Computed values

Within BEEF-vdW, Cs$_2$Ca$_2$PAs in Pmma, no. 51 (remark: doubtful: it includes the strain energy of another functional's geometry) is found to have an energy difference ΔE with respect to the P4mm ordered configuration of -1.182 meV/atom.